{"formula": "LaO2", "sg": "C2/m", "xc": "r2SCAN meta-GGA", "shortest interatomic distance involving La [angstrom]": 2.404}